With transition-state theory on optB88-vdW//r²SCAN+rVV10 (no better than guessing on published processes), we obtain for the initial uptake of methoxo(methyl)bis(methylcyclopentadienyl)hafnium with no inhibitor on bare copper (Cu(111)) versus amorphous Al2O3 with F at 7.2 per nm² (precursor supplied at 10 Pa) (remark: r2SCAN+rVV10 missed its lab check on sticking probabilities; first steps on ideal surfaces, not a film's selectivity; one patch of a glass that a learned potential made; the limits are for a further step that takes 1 s or no time; the slab has a lower form; this approach missed its lab check on selectivity; uptake on Cu(111) may be too high; uptake on fluorinated Al2O3 is rough) a lower-bound estimate of lg[R(Cu(111))/R(fluorinated Al2O3)], T = 150 °C of -10.3, a lower-bound estimate of lg[R(Cu(111))/R(fluorinated Al2O3)], T = 250 °C of -9.7, a lower-bound estimate of lg[R(Cu(111))/R(fluorinated Al2O3)], T = 350 °C of -9.3, an upper estimate of the decadic logarithm of the uptake-rate ratio of Cu(111) to fluorinated Al2O3 at 150 °C of -2.1, an upper estimate of the decadic logarithm of the uptake-rate ratio of Cu(111) to fluorinated Al2O3 at 250 °C of -3.1 and an upper estimate of the decadic logarithm of the uptake-rate ratio of Cu(111) to fluorinated Al2O3 at 350 °C of 5.1.